Compound  Case  Functional  Charge on each germanium atom by Hirshfeld partitioning [e]  Hirshfeld spin population on each Ge atom
gaseous Ge2⁻  doublet, anion of: digermanium  ωB97X-D3(BJ)  -0.50  0.50